Calculated properties

According to r²SCAN, Au8In2Bi (space group P-1, No. 2) (biaxially strained by +1.6% in the (100) plane) (remark: doubtful: two programs disagree under PBEsol) has a distance from gold to the furthest atom in its first coordination sphere of 3.347 Å.
At the PBEsol level, Au6Mn5 (space group Immm, No. 71) shows a distance from gold to the furthest atom in its first coordination sphere of 2.876 Å.
According to r²SCAN, SrAuSn2 (space group Cmcm) (+1% uniaxial strain along [100]) has a distance from gold to the furthest atom in its first coordination sphere of 2.845 Å and an average transverse strain of -0.270 %.
According to r²SCAN, Mg2Au3Ag4 (space group C2/m) (at 20 GPa) has a distance from gold to the furthest atom in its first coordination sphere of 2.853 Å and a ΔV/V of -12.33 %.
At the r²SCAN level, Y4AuAsSe2 (space group P2/m, No. 10) (ε_[010] = +1.6%, uniaxial) shows a distance from gold to the furthest atom in its first coordination sphere of 2.903 Å and an average transverse strain of -0.511 %.
At the PBEsol level, FeAu2In (space group Pmmm, No. 47) (ε_[100] = +3%, uniaxial) (remark: doubtful) shows a distance from gold to the furthest atom in its first coordination sphere of 2.900 Å.
At the r²SCAN level, RhAuCu4 (space group Pmmm) (-3% biaxial strain in the (001) plane) shows a distance from gold to the furthest atom in its first coordination sphere of 2.916 Å and a strain perpendicular to the (001) plane of 4.752 %.
At the r²SCAN level, Ag5Au2 (space group C2/m, No. 12) (biaxially strained by -1% in the (100) plane) shows a distance from gold to the furthest atom in its first coordination sphere of 2.940 Å and a strain perpendicular to the (100) plane of 1.409 %.